{"formula": "W3Se4STe", "sg": "P1", "xc": "r²SCAN+D3(BJ)", "hole effective mass mh* harmonically averaged over directions [m_0]": 0.850, "enthalpy of mixing ΔH_mix from the Cm end members W3S5Te and W3Se5Te [meV/atom]": 1.988}
{"formula": "BeTlCl3", "sg": "C2/m", "xc": "vdW-DF2", "hole effective mass mh* harmonically averaged over directions [m_0]": 1.696}
{"formula": "ZnHfO3", "sg": "Pnma, orthorhombic", "xc": "DFT-r2SCAN", "hole effective mass mh* harmonically averaged over directions [m_0]": 0.970}
{"formula": "FrRbK2Br4", "sg": "P2/m, monoclinic", "xc": "DFT-PBEsol", "remark": "doubtful", "hole effective mass mh* harmonically averaged over directions [m_0]": 1.352}
{"formula": "AlVO4", "sg": "C2/m, monoclinic", "xc": "DFT-r2SCAN", "remark": "doubtful", "hole effective mass mh* harmonically averaged over directions [m_0]": 3.163}
{"formula": "ordered Sn0.25Ge0.5Si0.25Se0.25S1.75", "sg": "P1, triclinic", "xc": "DFT-r2SCAN", "hole effective mass mh* harmonically averaged over directions [m_0]": 1.190, "polycrystalline shear modulus in the Voigt-Reuss-Hill approximation [GPa]": 14.46, "Young's modulus E in the Hill approximation [GPa]": 35.61, "enthalpy of mixing ΔH_mix from the P2 end members SnGe2SiSe8 and SnGe2SiS8 [meV/atom]": 6.779, "Poisson's ratio (Hill)": 0.231, "polycrystalline longitudinal sound velocity [km s⁻¹]": 3.574}
{"formula": "KNaTeBr6", "sg": "P312, trigonal", "xc": "DFT (LDA)", "remark": "doubtful", "hole effective mass mh* harmonically averaged over directions [m_0]": 3.729}
{"formula": "In3Ga2P4Sb", "sg": "Cm", "xc": "DFT-r2SCAN", "hole effective mass mh* harmonically averaged over directions [m_0]": 0.155}